Calculated properties

Task: estimate the DFT-r2SCAN result for lanthanum rhodium boride (La2RhB10) [Pbam].
Answer: product of resistivity and electron mean free path along the least favourable axis 32.0 ×10⁻¹⁶ Ω m²